Calculated properties

- C$_{4}$H$_{7}$BrINTe$_{2}$ (space group Cc), ε_[001] = -1%, uniaxial: HSE (remark: doubtful) mean electron mass 3.78 electron masses
- InSbF6 (space group R-3), on the lattice of InAsF6: mBEEF mean electron mass 0.90 electron masses